Calculated properties

Calculations on an O atom (in CH2O2; bonded to C, and to Si of the surface; accepting an H bond from O) of reacted HCOOH (turned into C2H5O2 (with CH3 from the slab, on Si)) on (101) face of alpha-cristobalite SiO₂ with 2.4 O-bound trimethylsilyl groups and 2.4 OH groups per square nanometre (adsorption density 0.61 nm⁻²) with PBEsol ΔSCF on r²SCAN+rVV10 geometries (remark: its lab check passed, but had no case like this; one of several forms of this termination; other products may be lower) yield a BE(O 1s) relative to E_vac of the surface prior to adsorption (single-line experimental calibration) of 537.06 eV and a binding energy offset of the oxygen 1s photoemission peak from the substrate's own peak of -0.16 eV. With HSE06 ΔSCF on r²SCAN+rVV10 geometries, we obtain for a surface O atom (bonded to 2 Al, and to W of the adsorbate; 0.6 Å above the adsorbate-free surface's top heavy atom) beside intact adsorbed WF6 on bare α-Al2O3(0001) (coverage 0.73 per nm²) (remark: its lab check passed, but had no case like this; partly dissociated, with a bond stretched by over 18%; at best metastable, as a reacted form is lower; a bond of the surface opens; less sure, as electrons probably drifted into a level that the hole pulls down) a BE(O 1s) relative to E_vac of the surface prior to adsorption (single-line experimental calibration) of 537.25 eV and a binding energy offset of the oxygen 1s photoemission peak from the substrate's own peak of 2.02 eV. With r²SCAN ΔSCF on r²SCAN+rVV10 geometries, we obtain for a surface O atom (bonded to 2 H and Hf; donating an H bond to O; 0.4 Å above the adsorbate-free surface's top heavy atom) beside reacted acetic acid (split into C2H3O2 (on Hf) and H (on O)) on hydroxylated monoclinic HfO₂(1̄11) surface (2.3 terminal OH/nm², 2.3 bridging OH/nm²) (adsorption density 0.76 nm⁻²) (remark: its lab check passed, but had no case like this; other products may be lower) a BE(O 1s) relative to E_vac of the surface prior to adsorption (single-line experimental calibration) of 538.47 eV, a binding energy offset of the oxygen 1s photoemission peak from the substrate's own peak of 3.27 eV, an O 1s XPS shift due to initial-state effects, measured from the substrate's own peak of 1.34 eV and a final-state (screening) contribution to the O 1s binding energy shift from the substrate line of 1.93 eV.